DFT results

formula, space group, system, lab value, theory, remark, result
cubic LiBaF3, "Pm-3m, no. 221", -, -, GGA-PBE, -, formation energy per atom -3.49 eV atom⁻¹
Cu2HgSe2, P21/c, -, -, r2SCAN meta-GGA, -, net magnetization 0.00 Bohr magnetons per atom
rhombohedral Y2Rh3Si, "R-3m, no. 166", -, -, r2SCAN meta-GGA, -, theoretical density 8.28 g cm⁻³; E_hull (compound itself excluded from the hull) 23 meV per atom; atomisation energy per atom 5.87 eV atom⁻¹; N(E_F) 0.49 per eV per atom
FeRuF6, P21/c, -, -, r2SCAN+rVV10, -, mean atomic volume 11.9 A^3/atom
hexagonal Tl3ReO5, "P63mc, no. 186", -, -, r2SCAN meta-GGA, -, computed bandgap energy 1.80 eV
tetragonal Sr5Sn3, "I4/mcm, no. 140", -, -, GGA-PBE, -, formation energy per atom -0.64 eV atom⁻¹
rhombohedral AgMnO3, "R-3, no. 148", -, -, "the learned potential PET-OMATPES, at its own relaxed structure and not DFT's", -, volume V after geometry optimisation with a machine-learned force field 11.13 A^3/atom; MLFF-predicted E_form after MLFF relaxation -1.223 eV atom⁻¹; machine-learned force field energy above the hull of competing phases at MLFF-optimised geometries 35 meV per atom
L21 Ru2TiSn, -, -, -, r2SCAN meta-GGA, -, mean atomic volume 15.3 A^3/atom
hexagonal LiIn2, "P63/mmc, no. 194", -, -, r2SCAN meta-GGA, -, theoretical density 5.43 g cm⁻³; E_hull (compound itself excluded from the hull) 30 meV per atom; atomisation energy per atom 2.35 eV atom⁻¹; N(E_F) 0.35 per eV per atom
hexagonal AgBiS2, "P63/mmc, no. 194", -, -, r2SCAN+D4, -, net magnetization 0.00 Bohr magnetons per atom
trigonal Lu2H2TeSe, "P3m1, no. 156", start: r²SCAN, -, GW (G0W0@r2SCAN), -, computed bandgap energy 2.60 eV
PbFCl-type BiOBr, -, -, -, rev-vdW-DF2, -, net magnetization 0.00 Bohr magnetons per atom
orthorhombic LiScTiO4, "Ima2, no. 46", -, -, r2SCAN meta-GGA, -, net magnetization 0.00 Bohr magnetons per atom
rhombohedral Ca3MnS4, "R-3m, no. 166", -, -, r2SCAN meta-GGA, -, formation energy per atom -2.08 eV atom⁻¹
trigonal Ba3Bi2TeO9, "P-3c1, no. 165", -, -, r2SCAN meta-GGA, -, theoretical density 7.39 g cm⁻³; E_hull (compound itself excluded from the hull) -4 meV per atom; atomisation energy per atom 4.67 eV atom⁻¹
orthorhombic La2Se3, "Pnma, no. 62", -, "La2Se3 (I-43d): band gap = 2.3 eV; La2Se3 (cubic, I-43d): density = 6.15 g/cm³", HSE06 hybrid DFT, -, computed min. direct gap 1.32 eV; theoretical density 6.08 g cm⁻³; E_hull (compound itself excluded from the hull) -96 meV per atom
orthorhombic LaTh2PS4, "Pmc21, no. 26", -, -, r2SCAN meta-GGA, -, mean atomic volume 24.6 A^3/atom
orthorhombic Rb2Se3, "Cmc21, no. 36", -, -, GGA-PBE, -, theoretical density 3.79 g cm⁻³; E_hull (compound itself excluded from the hull) -24 meV per atom; atomisation energy per atom 2.69 eV atom⁻¹
orthorhombic NaHClF, "Ima2, no. 46", -, -, r2SCAN meta-GGA, -, net magnetization 0.00 Bohr magnetons per atom
hexagonal K3NaPt2C4, "P63mc, no. 186", -, -, r2SCAN meta-GGA, -, G-modulus 18 GPa; tensile modulus 47 GPa
orthorhombic BaThBr6, "Pmma, no. 51", -, -, r2SCAN+rVV10, -, computed bandgap energy 2.97 eV
cubic UTc2Ga, "Fm-3m, no. 225", -, -, GGA-PBE, -, net magnetization 0.00 Bohr magnetons per atom
Mg2SnSe4, I-4, -, -, HSEsol, -, computed bandgap energy 2.32 eV
cubic K2NaMoF6, "Fm-3m, no. 225", -, -, GGA-PBE, -, formation energy per atom -2.63 eV atom⁻¹
orthorhombic EuCo5P3, "Cmcm, no. 63", -, -, GGA-PBE, -, formation energy per atom -0.74 eV atom⁻¹
hexagonal LuSeF, "P63/mmc, no. 194", -, -, r2SCAN meta-GGA, -, net magnetization 0.00 Bohr magnetons per atom
OsRhBeSi, I4/mmm, -, -, r2SCAN meta-GGA, -, formation energy per atom -0.58 eV atom⁻¹
WO3, P6mm, -, "WO3 (P21/c): density = 7.16 g/cm³, cohesive energy = 2439.8 kJ/mol (standard enthalpy of atomisation at 298 K)", r2SCAN meta-GGA, -, theoretical density 6.34 g cm⁻³; E_hull (compound itself excluded from the hull) 19 meV per atom; atomisation energy per atom 6.42 eV atom⁻¹
Fe3Sc2Ga3S12, P63, -, -, r2SCAN meta-GGA, the magnetic order is undecided, net magnetization 0.25 Bohr magnetons per atom
cubic Li12LaMg16, "I-43m, no. 217", -, -, r2SCAN meta-GGA, -, theoretical density 1.61 g cm⁻³; atomisation energy per atom 1.72 eV atom⁻¹; N(E_F) 0.401 per eV per atom
orthorhombic Sr2CeO4, "Pbam, no. 55", -, -, r2SCAN meta-GGA, -, computed bandgap energy 2.54 eV
tetragonal Cs3Sr2H7, "I4/mmm, no. 139", -, -, GGA-PBE, -, formation energy per atom -0.33 eV atom⁻¹